+2%-strained cubic SiC(111) with its carbon face fully functionalized by equal numbers of CN groups, NC groups and P atoms by VASP (PBE) (remark: counted from the hydrogen-terminated face) -> added surface stress -5.42 N/m
H on diamond (111) by GGA-PBEsol (remark: counted from the hydrogen-terminated face) -> added surface stress 0.000 N/m
Si-terminated 3C-SiC(111) surface fully covered with Cl, F and H in a 1:1:1 ratio (ε = +3%) by our DFT code (LDA) (remark: counted from the hydrogen-terminated face) -> added surface stress 0.0476 N/m
⅔ F + ⅓ H on Si(111) at +1% strain by GGA-PBEsol (remark: counted from the hydrogen-terminated face) -> added surface stress -0.186 N/m